DFT results

We ran optB88-vdW on C in R-3m and found that its total energy with respect to the P63/mmc structure is 4.29 meV per atom.